Computed values

DFT-PBEsol run on α-cristobalite SiO2(101) with 4.9 single silanols per nm², band of the bend of OH bonded to Si (mixed with the Si-O stretch of OH bonded to Si; motion of the slab's own bonds; one mode per cell) at the reacting site after the step Hf-O-H* + SiMe3(NMe2) → Hf-O-SiMe3* + HNMe2 (earlier: HfCl4 binds at O-H and loses Cl as HCl, then H2O replaces the grafted group's Cl with OH, releasing HCl (three times)), 1.6 nm² cell (remark: such values missed their lab check in r2SCAN+rVV10; another conformer than in r2SCAN+rVV10; the product may have lower forms) finished: harmonic wavenumber = 1111 cm-1